DFT results

[a fit to the RPA's screening (on r²SCAN's bands)] tetragonal TlInTe2 [I4/mcm]: inverse screening length μ = 1.16 Å⁻¹
[DFT-r2SCAN] B2Cr [R-3m] (remark: with most of the surface rearranged): weighted surface energy of the Wulff shape = 2.626 J m⁻², equilibrium morphology flatness = 1, elongation of the Wulff shape = 1.14, Wulff crystal sphericity = 0.95, formation energy at a particle size of 5 nm = -0.178 eV atom⁻¹
[DFT-r2SCAN] BaPtAu [P-6m2]: atomic volume = 27.2 Å^3/atom
[DFT-r2SCAN] GeRhY [Pnma]: calculated E_g = 0.00 eV
[r²SCAN0] Bi11F36Sb [C2]: calculated E_g = 7.48 eV
[DFT-r2SCAN] Ti3W [P4/mmm]: total magnetic moment per atom = 0.00 Bohr magnetons per atom
[r²SCANh] O16PbSe16Zn31 [C2]: atomic volume = 16.6 Å^3/atom
[DFT-r2SCAN] Al7CoGd8O24 [P-1], (02-3) face: E_surf = 1.59 J m⁻²
[RPBE] Fe5Ge [P-3m1], (0001) face: RPBE-calculated oxygen adsorption energy ΔE_O* = -0.17 eV, RPBE-calculated carbon adsorption energy ΔE_C* = 1.68 eV, DFT-RPBE ΔΔE_ads(C − O) = 1.85 eV
[DFT-r2SCAN] Mo5Nb2Ti5 [C2/m]: shear elastic modulus = 53 GPa, Young modulus = 146 GPa
[r²SCAN+DMFT at 600 K with a fixed double counting, paramagnetic] FeRh2Sn [I4/mmm], double counting: fixed, kelvin: 600: DMFT bandgap E_g in the PM phase = 0.0 eV, largest long-lived local moment of the paramagnet along a single axis from dynamical mean-field theory = 2.74 μB, largest single-axis instantaneous local moment from dynamical mean-field theory = 2.91 μB
[DFT-HSE06] As2O7Ti [C2/c]: calculated minimum vertical gap between the valence and conduction bands = 4.81 eV, calculated band gap with SOC = 4.58 eV